Computed values

hexagonal La$_2$O$_3$ (P-3m1), Ge replacing La complexed with Al replacing La, charge -3 by r2SCAN meta-GGA (remark: such values missed their lab check, which had only other elements) -> initial-state La 3d core-level binding energy shift relative to the pristine crystal for an atom 2.6 Å from the defect center 0.07 eV, initial-state La 3d core-level binding energy shift relative to the pristine crystal for an atom 2.8 Å from the defect center 0.09 eV, initial-state La 3d core-level binding energy shift relative to the pristine crystal for an atom 3.0 Å from the defect center -0.20 eV, initial-state La 3d core-level binding energy shift relative to the pristine crystal for an atom 4.4 Å from the defect center -0.41 eV, initial-state La 3d core-level binding energy shift relative to the pristine crystal for an atom 4.7 Å from the defect center -0.04 eV, initial-state La 3d core-level binding energy shift relative to the pristine crystal for an atom 4.8 Å from the defect center -0.26 eV